Task: estimate the r2SCAN-L result for RbCdGaBr₆ (#149).
Answer: CBM effective mass 0.70 m₀

Task: estimate the r2SCAN+D3(BJ) result for Fr₂Ga₂Sb₂O (#12).
Answer: CBM effective mass 0.22 m₀

Q: What does HSE give for Ca₂In₄S₇O (#160)?
A: The CBM effective mass is 0.28 m₀.

Task: estimate the r²SCAN result for ordered Zn₂Se₀.₅S₀.₅Po (#82).
Answer: CBM effective mass 0.07 m₀

Q: What does GGA-PBEsol give for Ca₂SeS₂ (#12) (remark: doubtful)?
A: The CBM effective mass is 0.31 m₀.

Task: estimate the HSE result for AgZn₂InSe₄ (#121).
Answer: CBM effective mass 0.12 m₀

Task: estimate the r²SCAN result for Sc5InN6 (P-3m1).
Answer: CBM effective mass 0.39 m₀

Q: What does GGA-PBEsol give for Ca₆SeTeS₄ (#5) (remark: doubtful)?
A: The CBM effective mass is 0.39 m₀.

Q: What does r²SCAN give for ordered Sc₀.₈Ga₀.₂N (#71)?
A: The CBM effective mass is 0.32 m₀.

Q: What does EV93 give for Ge₆S₂Te₃Se (#8)?
A: The CBM effective mass is 0.17 m₀.

Q: What does GGA-PBEsol give for KNa₂Cu₃P₂ (#166) (remark: doubtful)?
A: The CBM effective mass is 0.17 m₀.

Task: estimate the r²SCAN result for Sr3W2O9 (R-3m).
Answer: CBM effective mass 0.79 m₀

Task: estimate the HISS result for ordered Mg₀.₂Hg₀.₈Se₀.₄Te₀.₆ (#119).
Answer: CBM effective mass 0.06 m₀

Task: estimate the LDA result for chalcopyrite ZnSiN₂.
Answer: CBM effective mass 0.38 m₀

Task: estimate the GGA-PBEsol result for RbMgSbCl₆ (#149).
Answer: CBM effective mass 1.25 m₀

Q: What does r2SCAN+rVV10 give for Zn₃As₂O₈ (#2)?
A: The CBM effective mass is 0.33 m₀.

Q: What does LMBJ give for LiInSe₂ (#115)?
A: The CBM effective mass is 0.25 m₀.

Task: estimate the r²SCAN result for BaPbS₂ (#6).
Answer: CBM effective mass 0.33 m₀

Q: What does HSE12 give for Al₃NPAs (#156)?
A: The CBM effective mass is 0.19 m₀.

Q: What does r2SCAN+rVV10 give for LuMoN3 (Ama2)?
A: The CBM effective mass is 1.02 m₀.

Task: estimate the r²SCAN result for CuGa2AsS2 (I-4m2).
Answer: CBM effective mass 0.10 m₀

Q: What does r²SCAN give for LiNbOsSi (#216)?
A: The CBM effective mass is 0.30 m₀.

Task: estimate the vdW-DF-cx result for Ba₄SbTe₂Br (#139) (remark: doubtful).
Answer: CBM effective mass 0.31 m₀

Q: What does r2SCAN+rVV10 give for Na₂Ni₂PdSe₄ (#12) (remark: doubtful: the gap is so narrow that the bands may be inverted)?
A: The CBM effective mass is 0.44 m₀.

Task: estimate the PBEsol+D3(BJ)-ATM result for ordered Al₀.₇₅In₀.₂₅O (#38).
Answer: CBM effective mass 0.99 m₀

Q: What does optB88-vdW give for LaAlSe₂ (#31)?
A: The CBM effective mass is 0.76 m₀.

Q: What does GGA-PBEsol give for Sr3Se2Te (P-3m1)?
A: The CBM effective mass is 0.36 m₀.

Q: What does rev-vdW-DF2 give for BaAg₂SiSe₂Te₂ (#5)?
A: The CBM effective mass is 0.17 m₀.

Q: What does r²SCAN give for Sr2ScSbO6 (C2/m)?
A: The CBM effective mass is 0.60 m₀.

Q: What does SG4 give for Na3SeO4H (P-43m)?
A: The CBM effective mass is 0.96 m₀.

Q: What does GGA-PBEsol give for Cd₃Zn₃Se₂Te₄ (#8) (remark: doubtful: the gap is so narrow that the bands may be inverted)?
A: The CBM effective mass is 0.06 m₀.

Task: estimate the LDA result for CsBaCO3F (P-6m2).
Answer: CBM effective mass 0.53 m₀